We ran TASK on a Ga vacancy decorated with H near the interface of a pseudomorphic Al0.25Ga0.75N layer on GaN(0001) (4.2 Å into the Al0.25Ga0.75N from interface 1, the Ga face, (0001), of GaN against Al0.25Ga0.75N) (remark: one site in one model; a metastable level in HSE06; the defect moves or rebonds away from this site; the same calculation in HSE06 missed its lab check) and found that its +4/+3 CTL relative to the GaN VBM is 0.03 eV and its +3/+2 CTL relative to the GaN VBM is 0.82 eV. When a Cl atom (bonded to W, and to 2 Rh of the surface; Cl-W 2.89 Å, Cl-surface Rh 2.43 to 2.45 Å) of intact adsorbed WOCl4 on clean Rh(111) (coverage 1.01 per nm²) is calculated with PBEsol ΔSCF on r²SCAN+rVV10 geometries (remark: not checked against measurements; partly dissociated, with a bond stretched by over 18%; at best metastable, as a reacted form is lower), the Cl 2p3/2 binding energy shift relative to Cl bonded to W in gas-phase WOCl4 (work function of the adsorbate-free surface added) is -2.24 eV. When the band of the Mo-P stretch of P bonded to three In and Mo (mixed with the motion of the slab's own bonds; one mode per cell) at the reacting site after the step MoO2Cl2 → MoO2Cl* + Cl* on bare InP(110) (1.5 nm² cell) is calculated with rev-vdW-DF2 (remark: the product may have lower forms), the wave number (harmonic) is 388 cm^-1. We ran PBEsol on the band of the Si-O stretch of OH bonded to Si (mixed with the bend of OH bonded to Si; motion of the slab's own bonds; the lower in wavenumber of 2 such; one mode per cell) at the reacting site after the step O-SiMe3* + SiH2Cl2 → O-SiH2Cl* + SiMe3Cl (earlier: SiMe3(NMe2) binds at O-H and loses NMe2 as HNMe2) on α-cristobalite SiO2(101) with 4.9 single silanols per nm² (1.6 nm² cell) (remark: the product may have lower forms) and found that its average interatomic distance in the bonds that stretch is 1.637 angstrom. When InAlP2 (P-4m2) with Be on 6.25% of the In sites (6.8×10²⁰ cm⁻³) (ordered alloy, periodic array of neutral dopants, at the undoped r2SCAN lattice, no spin-orbit coupling) is calculated with HSE06 on r²SCAN geometries (remark: this method missed its lab check), the m*_opt along c (rigid-band model of the undoped host at the same hole density) is 0.710 mₑ and the optical effective mass perpendicular to the c axis of the undoped host in the rigid-band approximation at the same hole concentration is 0.606 mₑ. We ran r²SCAN+rVV10 on a Cl atom (bonded to Al of the surface; accepting an H bond from O) of reacted HCl (split into Cl (on Al) and H (on O)) on OH-terminated α-Al2O3(1-102) with terminal and bridging OH densities of 4.1 and 4.1 nm⁻², respectively (coverage 0.82 per nm²) (remark: other products may be lower) and found that its adsorbate–surface Cl–Al bond length is 2.25 angstrom, its H···A distance as acceptor A in O–H···A is 2.08 angstrom and its height z (z = 0 at the top heavy atom of the adsorbate-free surface) is 0.5 angstrom. We ran HSE06 on Al on Zr's site next to W on Hf's site in HfZrO4 (space group Pc) (an ordered alloy, in its lowest form at each charge) (remark: not checked against measurements) and found that its lowest principal elastic dipole moment at charge +1 and EF = Ev (positive sign: defect expands the lattice) is -20.3 eV, its intermediate principal value of the elastic dipole tensor (positive = expansive) for charge state +1, Fermi level at the VBM is -12.6 eV and its largest eigenvalue of the defect force-dipole tensor at charge +1, with the Fermi level at the valence band edge (positive when the defect expands the lattice) is 1.2 eV. We ran HISS on HfO2/GaAs(110) with As_Ga near the interface (1.1 Å into the GaAs from interface 2, the lower (110) face of GaAs against HfO2, at a site bonded to 3 As + 1 O) (remark: one site in one model; includes a wider rearrangement of the stack; the defect moves or rebonds away from this site; not converged with the cell's size; the same calculation in HSE06 missed its lab check) and found that its Hubbard U of the defect level, U_eff, with q = -1 as the middle charge state is -0.62 eV, its Hubbard U of the defect level, U_eff, with q = -2 as the middle charge state is 0.78 eV and its Hubbard U of the defect level, U_eff, with q = -3 as the middle charge state is 0.04 eV. When polar orthorhombic (Pca21) Hf0.5Zr0.5O2 with Ba on 3.12% of the cation sites and compensating vacancies on 1.56% of the O sites ((111) film at 0% biaxial strain, one quasi-random Zr16Hf15BaO63 cell, uniform polarization reversal with oxygen crossing the cation planes, through Pbcm) is calculated with PBEsol (remark: not checked against measurements), the ferroelectric switching barrier is 144.9 meV per formula unit, the end-point energy difference of the switching path (final minus initial) at fixed dopant arrangement is 0.6 meV per formula unit and the spontaneous polarisation along c, taken as half the switched charge is 64.1 μC/cm². We ran r²SCAN ΔSCF on r²SCAN+rVV10 geometries on a surface O atom (bonded to Si, and to B of the adsorbate; 1.0 Å below the adsorbate-free surface's top heavy atom) beside intact adsorbed BCl3 on a-Si2N2O whose surface holds 1.7 NH2, 3.4 OH and 3.4 NH per nm² (coverage 0.85 per nm²) (remark: its lab check passed, but had no case like this; one small patch, and a learned potential made the glass; the surface is metastable, as it has a lower form; a bond of the surface opens) and found that its O 1s binding energy (referenced to the vacuum level of the adsorbate-free surface, calibrated to one measured line) is 535.99 eV, its O 1s binding energy shift relative to the substrate peak is -0.36 eV, its O 1s CLS in the initial-state approximation, relative to the substrate peak is -0.64 eV and its final-state (screening) contribution to the O 1s binding energy shift from the substrate line is 0.28 eV. When the reaction Ba* + 2 F* + PMe3(g) → Ba vacancy + BaF2(PMe3)(g) at a top Ba atom (originally bonded to 7 F) on BaF2(111) surface (1.48 nm² cell) is calculated with r²SCAN+rVV10 (remark: not checked against measurements), the ΔE_rxn per atom removed (overall reaction) is 5.34 eV. We ran r²SCAN+rVV10 on the band of the rock of CH3 bonded to two Ru (the higher in wavenumber of 2 such; one mode per cell) at the reacting site after the step AlMe3 → AlMe2* + Me* on clean Ru(0001) (1.0 nm² cell) (remark: not checked against measurements; the product may have lower forms) and found that its IR intensity per cell with the field normal to the surface is 0.2 km/mol.